ordered In₀.₂₅Ga₀.₇₅Te₀.₃₇₅Se₀.₆₂₅ (space group P3m1, trigonal), under an applied pressure of 1 GPa; r2SCAN+D3(BJ); lattice parameter a: 3.918 angstrom; unit-cell edge length c: 32.52 angstrom; crystallographic density D_x: 5.475 g/cc; mean NN distance: 2.520 angstrom; minimum first-shell distance around Se: 2.503 angstrom; distance from selenium to the furthest atom in its first coordination sphere: 2.618 angstrom
MgZnSiO₄ (space group C2/m, monoclinic), [010] axis strained by -3%, remaining dimensions unchanged; GLLB-SC; average electron effective mass: 0.43 mₑ
ordered Sc₀.₇₅In₀.₂₅N (space group Pm-3m, cubic), -0.8% (001) biaxial strain; mBJ; m_h* (harmonic average over directions): 0.595 mₑ
CsSbP₂ (space group Fd-3m, cubic); PBEsol; minimum optical phonon frequency ω_min at the Γ point (imaginary modes negative): -140.4 1/cm